According to DFT-r2SCAN, CaZrIr4 (space group F-43m, cubic) has an electronic DOS at the Fermi energy of 0.43 per eV per atom.

At the DFT-r2SCAN level, AgPdAuO4 (space group Imma, orthorhombic) shows an energy above the ground-state hull of 100 meV/atom, a cohesive energy Ec of 3.35 eV per atom, a density of 8.45 g/cm^3 and a DFT+SOC formation energy of -0.253 eV per atom.

At the DFT-r2SCAN level, Ru2FeSi (space group P4/mmm, tetragonal) shows an E_form of -0.4 eV per atom.

At the r²SCAN+rVV10 level, Rb10Te4S (space group I4/m) shows a computed band gap Eg of 2.2 eV.

According to r²SCAN+rVV10, Na4SrGe2Se6 (space group C2) has a dNN(Ge–Se) of 2.36 Å, a dNN(Na–Se) of 2.96 Å and a dNN(Sr–Se) of 3.12 Å.

At the DFT-r2SCAN level, PtSbS (space group P2_13, cubic) shows an absorptive part of the interband relative permittivity at 0.5 eV of 95, an absorptive part of the interband relative permittivity at 0.75 eV of 38, an absorptive part of the interband relative permittivity at 1 eV of 27, an absorptive part of the interband relative permittivity at 1.25 eV of 14, an absorptive part of the interband relative permittivity at 1.5 eV of 11 and an absorptive part of the interband relative permittivity at 2 eV of 8.3.

According to DFT-r2SCAN, Rb3Rh2O4 (space group Cmcm, orthorhombic) has a computed smallest direct gap of 0.52 eV.

According to DFT-r2SCAN, Sc3AuC (space group P-6, hexagonal) has an ωp of 2.40 eV, a r.m.s. Fermi speed of 2.05 ×10⁵ m/s, a ρ0 × λ of 18.7 ×10⁻¹⁶ Ω m², a smallest intraband plasma frequency of 2.35 eV, a largest principal plasma frequency of 2.51 eV and a resistivity–mean free path product along the best axis of 17.8 ×10⁻¹⁶ Ω m².

According to DFT-HSE06, CaSF (space group I4/mmm, tetragonal) has a computed band gap Eg of 3.1 eV.

At the DFT-r2SCAN level, Li3ScF6 (space group P-3c1, trigonal) shows an electron mass parallel to the c-axis of 4.2 m₀.

At the DFT-r2SCAN level, SrCaCuO3 (space group C2/m, monoclinic) shows an E_form of -2.4 eV per atom.

At the DFT-r2SCAN level, Cs3Mo2O6F3 (space group P6_3/mmc, hexagonal) shows an O NQCC (absolute value) of 1.15 MHz, an O NQR frequency ν_NQR (highest line) of 0.321 MHz, an electric field gradient Vzz at F of -6.61 ×10²¹ V/m² and a fluorine electric field gradient (EFG) asymmetry parameter of 0.45.

At the DFT-r2SCAN level, BaSrPt4 (space group F-43m) shows a Pt–Pt nearest-neighbor distance of 2.79 Å, a dNN(Ba–Pt) of 3.28 Å and a dNN(Sr–Pt) of 3.28 Å.

According to DFT-r2SCAN, Fe2Co (space group P2_1/m, monoclinic) has a dNN(Fe–Co) of 2.43 Å.

At the DFT-r2SCAN level, Sr2RhTiO6 (space group C2/m, monoclinic) shows a logarithmic volume derivative of the magnetic moment of 0.19 and a bulk modulus of elasticity of 187 GPa.

According to DFT-r2SCAN, LaZnGa4 (space group Cmcm) has a spectral width of the hyperbolic regime of 0.00 eV and a mean interband ε″ (800–2500 nm) of 65.

At the DFT-r2SCAN level, Pd4Pt4Ga (space group I4/mmm, tetragonal) shows a ħω_p (intraband, unscreened) of 5.87 eV, a lowest principal unscreened plasma frequency of 5.63 eV, a plasmonic quality factor −ε1/ε2 at 633 nm of 0.89, an absorptance averaged over the solar spectrum in the opaque limit of 25 %, a luminous transmittance of a 10 nm thick film of 22 % and a spectral width of the hyperbolic regime of 0.00 eV.

At the DFT-r2SCAN level, Sc2MgFeC (space group P4/mmm, tetragonal) shows a 3d-projected electron count per Sc site in the occupied bands of 2.0, a Sc 3d-band center vs. EF (occupied states) of -1.73 eV, a 3d-projected electron count per Fe site in the occupied bands of 6.7, a Fe 3d-band center vs. EF (occupied states) of -2.36 eV, a 2p-projected electron count per C site in the occupied bands of 3.6 and a C 2p-band center vs. EF (occupied states) of -3.47 eV.

At the DFT-r2SCAN level, Ir3Ge2P2 (space group P2_1/c, monoclinic) shows an absorptive part of the interband relative permittivity at 0.5 eV of 21, an absorptive part of the interband relative permittivity at 0.75 eV of 24, an absorptive part of the interband relative permittivity at 1 eV of 27, an absorptive part of the interband relative permittivity at 1.25 eV of 25, an absorptive part of the interband relative permittivity at 1.5 eV of 18 and an absorptive part of the interband relative permittivity at 2 eV of 16.

At the r²SCAN+rVV10 level, K3Pm2DyS6 (space group C2/m, monoclinic) shows a VB1–VB2 splitting of 0.00 eV.

According to DFT-r2SCAN, CaAu2Al2 (space group P4/nmm, tetragonal) has an absorption cross section per unit volume of a small sphere in water from 400 to 700 nm of 25 μm²/μm³ and an absorption cross section per unit volume of a small sphere in water from 700 to 1350 nm of 3.8 μm²/μm³.

According to r²SCAN+U, TlMnAlF6 (space group P312) has an energy above the ground-state hull of 31 meV/atom, a density of 4.55 g/cm^3 and a DFT+SOC formation energy of -3.117 eV per atom.

At the r²SCAN+rVV10 level, C15H14BrN (space group Cc, monoclinic) shows an electric field gradient Vzz at N of -8.80 ×10²¹ V/m², a nitrogen electric field gradient (EFG) asymmetry parameter of 0.22, a N NQCC (absolute value) of 4.35 MHz, a N NQR frequency ν_NQR (highest line) of 3.50 MHz, an electric field gradient Vzz at Br of 72.6 ×10²¹ V/m² and a bromine electric field gradient (EFG) asymmetry parameter of 0.14.

According to DFT-r2SCAN, Sc4GeTeSe2 (space group P2/m, monoclinic) has an electric field gradient Vzz at Ge of -0.63 ×10²¹ V/m², a germanium electric field gradient (EFG) asymmetry parameter of 0.59, a Ge NQCC (absolute value) of 2.99 MHz, a Ge NQR frequency ν_NQR (highest line) of 0.484 MHz, an electric field gradient Vzz at Te of 2.88 ×10²¹ V/m² and a tellurium electric field gradient (EFG) asymmetry parameter of 0.37.